Computed values

Task: estimate the RPBE result for Ti diffusion within the Σ5 symmetric tilt grain boundary with (210) boundary plane and [001] tilt axis in fcc Rh (remark: the same calculation in r2SCAN missed its lab check).
Answer: segregation energy relative to the most stable site in bulk Rh (negative = favourable) -0.06 eV